{"formula": "trigonal C1 Mo1 Nb1 Sn1", "sg": "P3̄m1", "xc": "HSE06", "remark": "doubtful: it includes the strain energy of another functional's geometry", "formation energy from the elements [eV/atom]": -0.26}